SOGGA predicts that Hf3Ru2Ni in P4/mmm has a cell volume per atom of 16 Å³ per atom. PET-MAD-S 1.6+D3(BJ) (machine-learned potential) gives PtHf₂S₄Se₂ in C2/m a VRH shear modulus G of 18.03 GPa, a Hill Young's modulus E_H of 45.78 GPa and a ν (Hill average) of 0.269.